Calculated properties

Within DFT-HSE06, N on O's site next to interstitial H in cubic Y2O3 (Ia-3) (charge -1, spin 1/2, about C1 symmetry, nucleus: Y with 6 O at 2.24 to 2.39 Å, 3.78 Å from the atom with the most spin) (remark: hardly checked against measurements for such a metal; this charge is never the stable one; the orbital term is left out, and may be large; the isotropic part lacks core polarization) is found to have a ⁸⁹Y principal hyperfine coupling constant (smallest in magnitude) of -22.1 MHz, an intermediate-magnitude principal component of A(⁸⁹Y) of -23.3 MHz and a largest-magnitude principal value of the ⁸⁹Y hyperfine tensor of -31.3 MHz.
Y on Ge's site next to a vacancy of O in α-quartz GeO2 (P3121) (charge 0, spin 1/2, about C1 symmetry, nucleus: Y with 6 O at 2.07 to 3.01 Å, part of the defect, 3.47 Å from the atom with the most spin) was studied in DFT-HSE06 (remark: this charge is never the stable one; the isotropic part lacks core polarization), where its ⁸⁹Y principal hyperfine coupling constant (smallest in magnitude) equals -3.26 MHz, its intermediate-magnitude principal component of A(⁸⁹Y) equals -3.33 MHz and its largest-magnitude principal value of the ⁸⁹Y hyperfine tensor equals -4.43 MHz.
Within DFT-HSE06, Al-site Y next to Al-site Mg in α-alumina (R-3c, no. 167) (charge +2, spin 3/2, about C1 symmetry, nucleus: Y with 8 O at 2.07 to 3.00 Å, part of the defect, 3.05 Å from the atom with the most spin) (remark: the isotropic part lacks core polarization) is found to have a ⁸⁹Y principal hyperfine coupling constant (smallest in magnitude) of -5.17 MHz, an intermediate-magnitude principal component of A(⁸⁹Y) of -6.32 MHz and a largest-magnitude principal value of the ⁸⁹Y hyperfine tensor of -9.70 MHz.
Within DFT-HSE06, an Al vacancy next to Al-site Y in AlN (aluminum nitride) (charge -1, spin 1, about Cs symmetry, nucleus: Y with 5 N at 2.10 to 2.59 Å, part of the defect, 4.19 Å from the atom with the most spin) (remark: the isotropic part lacks core polarization) is found to have a ⁸⁹Y principal hyperfine coupling constant (smallest in magnitude) of 0.05 MHz, an intermediate-magnitude principal component of A(⁸⁹Y) of 1.38 MHz and a largest-magnitude principal value of the ⁸⁹Y hyperfine tensor of 1.57 MHz.